| compound | symmetry | system | functional | volume [Å³ per atom] |
|---|---|---|---|---|
| V$_{3}$CP | Cmcm, orthorhombic | (001)-plane biaxial strain: -1% | PET-OMat-S (machine-learned potential) | 11.2 |
| Ga$_{3}$Al$_{5}$PAs$_{7}$ | Pm, monoclinic | uniaxial strain ε = +1.6% along [001] | PBEsol | 22.7 |